[rev-vdW-DF2] reaction Rh(acac)(CO)2* + O* → Rh(CH3C(O)CHC(CH2)O)(CO)2* + OH* on Rh(100), acac: acetylacetonate: C-H distance in the transition state (breaking bond) = 1.36 Å, H-O distance in the transition state (forming bond) = 1.36 Å, magnitude of the transition state's imaginary frequency (rigid slab) = 1483 cm-1, net Bader charge on the adsorbate in the transition state = -1.41 e, zero-point correction to the forward barrier = -0.13 eV